sodium zinc arsenide NaZn4As3 (space group R-3m, rhombohedral), holes by HSE06 with spin–orbit coupling -> highest power factor over relaxation time (with a coefficient of at least 100 microvolt per K, 300 K) 3.2 ×10¹⁰ W/(m K² s), highest power factor over relaxation time (with a coefficient of at least 100 microvolt per K, 600 K) 13 ×10¹⁰ W/(m K² s), highest power factor over relaxation time (with a coefficient of at least 100 microvolt per K, 900 K) 25 ×10¹⁰ W/(m K² s)
calcium gallium niobium oxide Ca2GaNbO6 (space group C2/m, monoclinic), electron transport by r2SCAN with spin–orbit coupling -> highest power factor over relaxation time (300 K) 11 ×10¹⁰ W/(m K² s), highest power factor over relaxation time (600 K) 26 ×10¹⁰ W/(m K² s), highest power factor over relaxation time (900 K) 32 ×10¹⁰ W/(m K² s)
half-Heusler NbIrGe, electron transport by HSE06 with spin–orbit coupling -> highest power factor over relaxation time (300 K) 7.0 ×10¹⁰ W/(m K² s), highest power factor over relaxation time (600 K) 23 ×10¹⁰ W/(m K² s), highest power factor over relaxation time (900 K) 51 ×10¹⁰ W/(m K² s)
calcium zinc arsenide CaZn2As2 (space group P-3m1, trigonal), holes by r2SCAN with spin–orbit coupling (remark: The undoped crystal's own electrons and holes change the coefficient by 10 μV/K or more up to 10¹⁸ per cm³ at 900 K, and the second set's often at heavier doping and lower temperature too. Those values hang on the gap, and on giving electrons and holes the same relaxation time. r2SCAN usually makes a gap too narrow. HSE06 gives these bands a gap of 1.18 eV) -> highest power factor over relaxation time (300 K) 4.8 ×10¹⁰ W/(m K² s), highest power factor over relaxation time (600 K) 17 ×10¹⁰ W/(m K² s), highest power factor over relaxation time (900 K) 34 ×10¹⁰ W/(m K² s)
KNaMoO2F4 (space group P4/nmm, tetragonal), electron transport by HSE06 with spin–orbit coupling (remark: The electrons are so heavy that they may hop rather than move in bands, which the calculation assumes) -> highest power factor over relaxation time (300 K) 7.4 ×10¹⁰ W/(m K² s), highest power factor over relaxation time (600 K) 5.9 ×10¹⁰ W/(m K² s), highest power factor over relaxation time (900 K) 4.4 ×10¹⁰ W/(m K² s)
Ag3Sc(AsO4)2 (space group C2/m, monoclinic), electron transport by r2SCAN with spin–orbit coupling -> highest power factor over relaxation time (300 K) 2.6 ×10¹⁰ W/(m K² s), highest power factor over relaxation time (600 K) 7.2 ×10¹⁰ W/(m K² s), highest power factor over relaxation time (900 K) 13 ×10¹⁰ W/(m K² s)
copper gallium aluminum telluride Cu2GaAlTe4 (space group I-4, tetragonal), holes by r2SCAN with spin–orbit coupling (remark: The undoped crystal's own electrons and holes change the coefficient by 10 μV/K or more up to 10¹⁸ per cm³ at 900 K, and the second set's often at heavier doping and lower temperature too. Those values hang on the gap, and on giving electrons and holes the same relaxation time. r2SCAN usually makes a gap too narrow. HSE06 gives these bands a gap of 1.39 eV) -> highest power factor over relaxation time (with a coefficient of at least 100 microvolt per K, 600 K) 19 ×10¹⁰ W/(m K² s)
AlGeS (space group R-3m, rhombohedral), electron transport by r2SCAN with spin–orbit coupling (remark: The undoped crystal's own electrons and holes change the coefficient by 10 μV/K or more up to 10¹⁸ per cm³ at 600 K and up to 10¹⁹ at 900 K, and the second set's often at heavier doping and lower temperature too. Those values hang on the gap, and on giving electrons and holes the same relaxation time. r2SCAN usually makes a gap too narrow. HSE06 gives these bands a gap of 0.78 eV) -> highest power factor over relaxation time (300 K) 16 ×10¹⁰ W/(m K² s), highest power factor over relaxation time (600 K) 42 ×10¹⁰ W/(m K² s), highest power factor over relaxation time (900 K) 80 ×10¹⁰ W/(m K² s)